DFT results

tetragonal yttrium dicarbide, lanthanum substitutional on yttrium, 1 in 8 by PBEsol -> substitution energy E_sub 0.53 eV
Al₅Sb₃Se₃ (Pmm2) by r2SCAN -> a 4.167 Å, lattice constant b 12.47 Å, c lattice constant 6.020 Å
Sr₂Zn₄GeSi₃ (P4̄m2) by r2SCAN -> average DOS within approximately ±0.4 eV of the Fermi level 0.183 states/eV per atom
Cd₄Zn₃S₆Se (R3m), neutral cadmium vacancy defect (site 1 of 4), 42-atom cell by GAM (remark: doubtful: the moment doesn't fit the electron count, so bands are partly filled on this k-mesh) -> computed largest spacing between adjacent energy levels near the Fermi level 1.095 eV, computed energy gap between occupied and unoccupied states 0.000 eV
PbTe₂ (Pnnm) by SCAN (remark: doubtful: it includes the strain energy of another functional's geometry) -> E_form -0.18 eV per atom
Ga₁₂Al₉Ge₂P₁₉ (P3), far pair by PET-OMat-S (machine-learned potential) -> pair association energy (negative favors association) 0.156 eV
Ca₂CoWO₆ (Fm3̄m) by LDA -> average DOS within approximately ±0.4 eV of the Fermi level 0.380 states/eV per atom, spin polarization near E_F -51.50 %, maximum site-projected spin moment 2.505 μB
Nb (niobium) (Fd3̄m), (111) slab, 15.4 Å film by r2SCAN (remark: doubtful) -> average DOS within approximately ±0.2 eV of the Fermi level 0.839 states/eV per atom
Cs₂SrPb₂Se₄ (C2/m), (010) slab, 8.6 Å film by HSE03 -> computed minimum direct band gap 2.350 eV
LiVF₄ (Cmmm), (100) slab, 9.6 Å film by rMS-RPBEl -> net magnetization 0.33 μB/atom
Al8SiCN4S2 (Amm2) by TASK -> average DOS within approximately ±0.4 eV of the Fermi level 0.072 states/eV per atom
In3Ga2As5 (C2), (100) surface, 18.7 Å film by mBEEF -> E_vac − E_CBM 3.81 eV
ReSTe (F4̄3m), copper substitutional on rhenium, 1 in 16 by PBEsol -> computed energy gap between occupied and unoccupied states 0.000 eV
Fe₂RuB₃ (R32) by HSE06 -> average volume per atom 8.6 A^3/atom
InAl4AsPSb3 (Cm) by vdW-DF3-opt1 (remark: doubtful: it includes the strain energy of another functional's geometry) -> E_form -0.29 eV per atom
VMnFeAl (F4̄3m), tin substitutional on aluminum, 1 in 8 by SCAN+rVV10 (remark: doubtful: it includes the strain energy of another functional's geometry) -> substitution energy E_sub 1.39 eV
Ba3Ru2O7 (I4/mmm), Cl substituting for O (site 2 of 3), 7.14% Cl by r2SCAN+D3(BJ) -> average DOS within approximately ±0.4 eV of the Fermi level 0.254 states/eV per atom, spin polarization near E_F -76.04 %, net spin magnetization integrated over the cell 9.226 μB, maximum site-projected spin moment 1.764 μB
RbFe₂Te₃ (Cmcm), neutral tellurium-on-iron antisite, 24-atom cell by r2SCAN -> average DOS within approximately ±0.4 eV of the Fermi level 0.397 states/eV per atom, spin polarization near E_F -12.62 %, net spin magnetization integrated over the cell 3.052 μB, maximum site-projected spin moment 3.050 μB
Sc4SiPS2, (100) film, about 10 Å thick, with Lu for the outermost Sc by PBEsol -> WF 3.55 eV
Sc₂InN₃ (Pmmn), (010) slab, 6.8 Å film by HSEsol -> E_vac − E_CBM 2.26 eV
HfMoN₂ (P6̄m2), (112̄0) slab, 4.4 Å film by PBEsol -> average DOS within approximately ±0.2 eV of the Fermi level 0.670 states/eV per atom
PbO₂ (lead dioxide) (I4/m), (110) slab, 15.9 Å film by rev-vdW-DF2 -> E_vac − E_CBM 7.31 eV
SrCa₂Zn₂Ga₂ (R3̄m) by PET-OMAD-S (machine-learned potential) -> lowest optical phonon frequency at Γ (imaginary shown as negative) 56.82 cm-1
MgRh₅Zn₄ (P4/mmm) by r2SCAN -> E_form -0.44 eV per atom